With B3LYP, we obtain for Ga6AlBN4As4 (P1) (+3% biaxial strain in the (001) plane) a calculated smallest direct gap of 0.499 eV.
Calculations on tetragonal ordered W0.75Mo0.25O3 (I4mm, tetragonal) (biaxial ε∥ = +1%, (110) plane) with GW (G0W0@r²SCAN) yield a calculated smallest direct gap of 1.132 eV.
Calculations on orthorhombic LaSO (Cmce, orthorhombic) with HSE06 yield a calculated smallest direct gap of 3.135 eV.
With rev-vdW-DF2, we obtain for cubic NaBaPbNbO6 (F-43m, cubic) a calculated smallest direct gap of 1.738 eV.
Calculations on Mg2SnS4 (Cmc21) with HSE06 yield a calculated smallest direct gap of 2.096 eV. Experimentally, Mg2SnS4 (orthorhombic, Pnma) has a band gap of 2.05 eV (approximate).
Calculations on Cd2Zn4STe2Se3 (Cm) (-3% biaxial strain in the (001) plane) with GGA-PBEsol yield a calculated smallest direct gap of 0.760 eV.
Calculations on Cd2Zn3Se5 (I-4m2) (+1.2% biaxial strain in the (001) plane) with RS-DDH yield a calculated smallest direct gap of 1.885 eV.
Calculations on tetragonal CuMn2InS4 (I-42m, tetragonal) (at the lattice parameters of CuMn2InSe4) with GGA-PBEsol yield a calculated smallest direct gap of 0.780 eV.
With HSE06, we obtain for tetragonal PbSnZnS3 (I4mm, tetragonal) a calculated smallest direct gap of 1.549 eV.
Calculations on rhombohedral Ti2Si5C7 (R3m, rhombohedral) with r²SCAN yield a calculated smallest direct gap of 1.400 eV.
With HSE06, we obtain for cubic NaCaTiBiO6 (F-43m, cubic) a calculated smallest direct gap of 2.797 eV.
Calculations on trigonal ZrSn3SSe7 (P3m1, trigonal) with r²SCANh yield a calculated smallest direct gap of 1.694 eV.
With HSE06, we obtain for rhombohedral Rb3TeO3F3 (R3, rhombohedral) (at the lattice parameters of Cs3TeO3F3) a calculated smallest direct gap of 4.241 eV.
With HSE06, we obtain for Mg3HgSe4 (Pmm2) a calculated smallest direct gap of 2.283 eV.
Calculations on orthorhombic CaMn2O5 (Pmmn, orthorhombic) (+1% [001] uniaxial strain) with GGA-PBEsol yield a calculated smallest direct gap of 0.608 eV.
Calculations on tetragonal LuAlH4F2 (I4/mmm, tetragonal) with HSE06 yield a calculated smallest direct gap of 4.862 eV.